Computed values

formula  symmetry  functional  formation enthalpy [eV/atom]
Th₂RuSe  R3̄m  r2SCAN+rVV10  -1.2